First-principles data

At the PET-OMat-S (machine-learned potential) level, an Ag dopant on a Bi site in BiLi (P4/mmm, tetragonal) (substitution level 1/16) shows a substitution energy of 0.13 eV.
At the GGA-PBEsol level, Zn substituting for Pd in Pd (Fm-3m) (1 in 27) shows a substitution energy of -1.52 eV.
At the GGA-PBE level, B substituting for Si (site 2 of 2) in VSiC2 (P3m1) (1 in 8) (remark: doubtful: the average over energy may be far from the value at the Fermi level itself, and can even change the other way) shows a near-Fermi-level density of states (DOS, window half-width ≈ 0.4 eV) of 0.424 states/eV per atom.
According to GGA-PBEsol, the (1 1 0) surface plane of CsCl-type cesium bromide (Pm-3m, cubic) (12.0 Å thick film) has an ionisation energy of 5.24 eV. Experimentally, CsBr (Pm-3m) has an ionisation energy of 7.29 eV (photoelectric threshold).